First-principles data

compound & symmetry & case & method & remark & result \\
\hline
Cl on O's site in amorphous In-Ga-Zn oxide (In:Ga:Zn = 3:2:1) & - & at an O site originally bonded to Ga at 1.86 Å, Ga at 1.95 Å, In at 2.15 Å & HSE06 (relaxed in HSE06) & a learned potential made the glass; not checked against measurements; one site in one model; includes a lasting rearrangement of the glass & Fermi level, counted upwards from the conduction band minimum, at which the ion takes two electrons and parts into a neutral O vacancy and a distant ion (charge +1) 0.99 eV \\
cubic gallium antimonide & F-43m & primary knock-on gallium atom, struck atom bonded to 4 Sb, 24.8 eV transferred, single event, 144 atoms per cell, 0 K, initial momentum along [-1 0.15 0.55], 46° off the direction to a bonded atom, Sb lying 4.9 Å downrange at a lateral offset of 1.2 Å & r²SCAN molecular dynamics & - & recoil atom displacement after 59.18 fs 3.69 Å; recoil atom displacement after 86.93 fs 3.69 Å; recoil atom displacement after 131.98 fs 3.80 Å; recoil atom displacement after 193.94 fs 3.53 Å; recoil atom displacement after 291.44 fs 2.88 Å; recoil atom displacement after 433.94 fs 1.81 Å \\